DFT results

Calculations on an interstitial H2 molecule in amorphous In-Ga oxide (In:Ga = 1:1) (mean over sites beside voids) with r2SCAN + transition-state theory (remark: a learned potential made the glass; not checked against measurements) yield a log10 of the lowest-barrier hop's rate per second (charge 0, from H2 to one H on metal and a hydroxyl, at 100 °C) of 4.4, a log10 of the lowest-barrier hop's rate per second (charge 0, from H2 to one H on metal and a hydroxyl, at 250 °C) of 6.6 and a log10 of the lowest-barrier hop's rate per second (charge 0, from H2 to one H on metal and a hydroxyl, at 400 °C) of 7.8.

Calculations on lanthanum at the hafnium position in HfO4Zr [#2] (an ordered alloy) with r²SCAN yield a Bader charge of the La atom (defect charge +1) of 2.13 e and a Bader charge of the La atom (defect charge -1) of 2.13 e.